DFT results

When GaPtV6 [Amm2, No. 38] is calculated with r2SCAN meta-GGA, the main component V_zz of the EFG tensor at Pt is 0.43 ×10²¹ V/m² and the EFG asymmetry parameter η at the Pt site is 0.70.